DFT results

formula & symmetry & case & method & remark & result \\
\hline
alpha-calcium pentafluoroaluminate (11$\bar{2}$) surface & - & F-terminated, with F and F beneath & r²SCAN & - & outward shift δz of outer F atoms with respect to mid-slab -0.09 Å \\
Sr2Bi2O5 & P21/m & Ce on Bi's site, site 2e at 0.62 0.25 0.04 & r2SCAN with HSE06 band edges & further charges may be stable & N$_{unpaired}$ (q = +1) 0.00; N$_{unpaired}$ (q = 0) 1 \\
4H-carborundum & P6$_{3}$mc, No. 186 & Cu interstitial & r2SCAN with HSE06 band edges & - & donor ionization energy (+/0) 0.05 eV \\
ZnHg$_{3}$S$_{4}$ & P$\bar{4}$3m, No. 215 & S vacancy defect, under the most favorable growth conditions for the defect & r2SCAN+rVV10 with HSE06 band edges & - & formation energy with the Fermi level at midgap 0.74 eV \\
PdTa$_{2}$S$_{6}$ & C2/m, No. 12 & Pr substituting for Pd, under the most favorable growth conditions for the defect & r2SCAN+rVV10 with HSE06 band edges & - & formation energy at the VBM for charge state +1 2.62 eV; formation energy at the VBM for charge state 0 2.91 eV \\
Al$_{3}$GaP$_{4}$ & P$\bar{4}$3m, No. 215 & Mg substituting for Al & r2SCAN with HSE06 band edges & further charges may be stable & N$_{unpaired}$ (q = 0) 1; N$_{unpaired}$ (q = -1) 0.00 \\
CuSr$_{2}$Ge$_{2}$O$_{7}$ (110) surface & P$\bar{4}$2$_{1}$m, No. 113 & GeO-terminated, with 2 O beneath, from the bulk band edges & r²SCAN & - & ionization potential 5.69 eV \\
beta-cesium sulphate & - & Ca substituting for Cs, crystallographic site 4c, frac. coords. [0.33, 0.25, 0.91] & DD-RSH-CAM & further charges may be stable & E(+/0) - E$_{VBM}$ 8.29 eV; donor ionization energy (+/0) 1.62 eV; acceptor ionization energy (0/-) 9.06 eV; E$_{CBM}$ - E(0/-) 0.85 eV \\
ZnNaP & P4/nmm, No. 129 & P vacancy defect & r2SCAN with HSE06 band edges & further charges may be stable & zero-phonon energy for hole capture at a centre of charge 0 1.22 eV; lattice reorganization energy λ (h⁺ capture, initial q = 0) 0.31 eV; ⟨ħω⟩ (h⁺ capture, initial q = 0) 24 meV; lower bound on the Huang–Rhys factor S for hole capture in charge state 0 12.8; classical activation barrier to radiationless hole capture at a centre of charge 0 0.68 eV; PL peak position for radiative hole capture by the 0 charge state 0.92 eV \\
α-quartz GeO2 & P3121 & Al on Ge's site next to Hf on Ge's site & PBE0 & - & acceptor ionization energy (0/-) 2.09 eV \\
baddeleyite-type hafnium(IV) oxide & - & H-vacancy pair (H$_\text{i}$–Vac$_\text{Hf}$) & HSE06 & v_Hf(-4) may not be converged & pair binding energy for Fermi level in the middle of the gap (positive = bound) 2.64 eV \\
Sr2NF & Fd-3m & O on N's site, in the growth that favours it most & r2SCAN with HSE06 band edges & - & formation energy with the Fermi level at midgap -0.26 eV \\
monoclinic Ga2S3 & Cc & S on Ga's site, site 4a at 0 0.07 0 & r2SCAN with HSE06 band edges & further charges may be stable & acceptor ionization energy (0/-) 1.01 eV; E$_{CBM}$ - E(0/-) 1.94 eV; E(-/3-) - E$_{VBM}$ 2.08 eV; E$_{CBM}$ - E(-/3-) 0.86 eV \\
Zr0.743Po0.257O2 & Fm-3m & random alloy & HSE06 & The cell didn't keep the structure that is given, since its atoms lie 0.38 Å (rms) from their sites, so its values are those of a distorted form & computed energy band gap 4.54 eV \\
Ba$_{2}$LaRu$_{0.5}$Bi$_{0.5}$O$_{6}$ & P$\bar{1}$, No. 2 & disordered solid solution & r²SCAN & - & ΔE$_{f}$ -2.62 eV per atom \\
Be$_{2}$GeSiAs$_{4}$ & I$\bar{4}$, No. 82 & H interstitial, under the most favorable growth conditions for the defect & r2SCAN with HSE06 band edges & - & formation energy at the VBM for charge state +1 1.40 eV; formation energy at the VBM for charge state -1 2.89 eV \\
Cu2MgSiSe3S & Cm & Co on Mg's site, in the growth that favours it most & r2SCAN with HSE06 band edges & - & formation energy with the Fermi level at midgap 0.38 eV \\
MoCr$_{2}$Ba$_{3}$O$_{9}$ (10$\bar{1}$2) surface & P6$_{3}$/mmc, No. 194 & terminated by Ba (out of BaO$_{2}$), with a half layer of Ba, 2 O (out of BaO$_{2}$) and Cr beneath & r2SCAN+U & - & occupied surface-state energy relative to the VBM 0.20 eV; E$_{CBM}$ − E$_{SS}$ (lowest unoccupied surface state) 0.28 eV; direction-averaged surface stress (tensile positive) -0.1 N/m \\
monoclinic lithium boronitride & - & O substituting for N, 4e site (0.49, 0.2, 0.13) & r2SCAN with HSE06 band edges & - & emission FWHM at 300 K for hole capture in charge state 0 0.93 eV \\
AlICl$_{6}$ & P2$_{1}$, No. 4 & interstitial Cl & r2SCAN+rVV10 with HSE06 band edges & From another starting structure this defect rearranged the whole cell, so a lower form exists, its energies are upper limits, and its levels may be wrong & N$_{unpaired}$ (q = +1) 0.00; N$_{unpaired}$ (q = 0) 1; N$_{unpaired}$ (q = -1) 0.00 \\
Zn2Sn2AsP3 & C2 & As on P's site, site 4c at 0.25 0.26 0.77, in the growth that favours it most & r2SCAN with HSE06 band edges & - & formation energy at the VBM for charge state 0 0.03 eV \\
Ba5P9 & Fdd2 & (010) surface, ending in Ba over 2 P & r2SCAN+rVV10 & - & direction-averaged surface stress (tensile positive) 0.6 N/m \\
WO$_{8}$P$_{2}$ & C2/m, No. 12 & Nb substituting for W & r2SCAN+rVV10 with HSE06 band edges & further charges may be stable & ZPL of the conduction-band-to-defect transition (initial charge state 0) 1.98 eV; Franck-Condon shift d$_{FC}$ for capture of an electron by a center of charge 0 1.45 eV; mean phonon energy ħω for electron capture at q = 0 84 meV; lower bound on the HR factor for electron capture at charge 0 17.2; classical electron capture barrier for charge state 0 0.05 eV \\
MoWS$_{4}$ & Amm2, No. 38 & Re substituting for W & r2SCAN+rVV10 with HSE06 band edges & - & N$_{unpaired}$ (q = +1) 0.00; N$_{unpaired}$ (q = 0) 1; N$_{unpaired}$ (q = -1) 0.00 \\
silver(I) tellurite & P2$_{1}$/c, No. 14 & O vacancy defect, 4e site (0.14, 0.61, 0.63) & r2SCAN with HSE06 band edges & further charges may be stable; From another starting structure this defect rearranged the whole cell, so a lower form exists, its energies are upper limits, and its levels may be wrong & N$_{unpaired}$ (q = +2) 0.00; N$_{unpaired}$ (q = +1) 1; N$_{unpaired}$ (q = 0) 0.00 \\
1:2 ordered perovskite barium zinc tantalum oxide (10$\bar{1}$1) surface & - & terminated by a half layer of ZnO$_{2}$, with BaO beneath, from the bulk band edges & HSE06 & - & CBM depth below vacuum 1.39 eV \\
RbLaO2 & R-3m & - & r²SCAN & - & computed minimum direct band gap 3.87 eV \\
zinc-blende GaAs & F-43m & Ru on Ga's site & DD-RSH-CAM & - & FWHM at 300 K of the luminescence from electron capture by a centre of charge +1 0.26 eV \\
MnF$_{5}$ (001) surface & P2$_{1}$, No. 4 & terminated by a half layer of F, with F, Mn, a half layer of F and F beneath & r2SCAN+rVV10 & The electron affinity lies outside the usual range, so it may be wrong & direction-averaged surface stress (tensile positive) -0.1 N/m \\
Ca2Sb2S5 & P21/c & Sb on Ca's site, site 4e at 0.11 0.22 0.31, in the growth that favours it most & r2SCAN+rVV10 with HSE06 band edges & - & formation energy with the Fermi level at midgap 0.77 eV \\
InAuZr (311) surface & F$\bar{4}$3m, No. 216 & terminated by a half layer of Au, with In beneath, from the bulk band edges & r²SCAN & - & CBM depth below vacuum 3.95 eV \\
valentinite (antimony sesquioxide) & - & small hole polaron & r²SCAN & - & energy gain of the trapped state over the delocalized state 0.12 eV; E$_{t}$ − E$_{v}$ 0.84 eV; lattice deformation energy 0.72 eV \\